Simulation summary

Ni4ZrP2 (P42/mnm, tetragonal) / r2SCAN+rVV10 / calculated density: 7.70 g/cm3 / ΔE vs. competing phases: -21 meV per atom / cohesive energy E_c: 5.54 eV per atom / density of states at the Fermi level: 0.82 per eV per atom
Sn3Cs2S6 (C2/m, monoclinic) / DFT (r2SCAN) / average volume per atom: 29.9 Å^3/atom
Sn2BaBrF5 (P4mm, tetragonal) / DFT (r2SCAN) / magnetic moment: 0.00 μB/atom
Sn3KSbTe5 (R3m, rhombohedral) / DFT (r2SCAN) / E_form: -0.41 eV per atom
Sc2AsCl2 (P-3m1, trigonal) / r2SCAN+rVV10 / spectral width of the hyperbolic region: 0.97 eV / C*: 18 / CIELAB lightness: 54 / CIELAB a*: -11 / yellowness (b*): 14 / lowest plasma energy ħω_p over all polarisations: 0.54 eV
HgZr2 (I4/mmm, tetragonal) / DFT (r2SCAN) / calculated density: 9.46 g/cm3 / ΔE vs. competing phases: 30 meV per atom / cohesive energy E_c: 4.14 eV per atom / density of states at the Fermi level: 0.97 per eV per atom
ZrPbBa2O6 (R-3, rhombohedral) / hybrid DFT (HSE06) / calculated minimum vertical gap between the valence and conduction bands: 3.82 eV / calculated band gap including spin-orbit coupling: 3.76 eV
PbCsClF2 (P4mm, tetragonal) / r2SCAN+rVV10 / static dielectric constant ε_0: 17.4
AgMg2Sr (Cmcm, orthorhombic) / PET-OMat, on slabs that it relaxed and DFT didn't / average surface energy of the equilibrium crystal shape from slabs relaxed only with a machine-learning potential: 0.55 J/m2 / Wulff area fraction of the predominant crystal form, from slabs optimized solely with a machine-learned interatomic potential: 29 % / flatness of the Wulff construction from ML-relaxed slabs without DFT relaxation: 1.2 / elongation of the equilibrium crystal habit, based on surface slabs optimised with a machine-learned potential alone: 1.02 / sphericity of the equilibrium crystal shape (MLIP-only slab relaxation): 0.95
ScSeBr (Pmmn, orthorhombic) / hybrid DFT (HSE06) / calculated minimum vertical gap between the valence and conduction bands: 2.44 eV
LiMgGa (P3m1) / DFT (r2SCAN) / calculated electronic band gap: 0.00 eV
L10 ZnPt (P4/mmm, tetragonal) / phonons alone in r2SCAN, at 300 K / r2SCAN electron mean free path at room temperature: 36.8 nm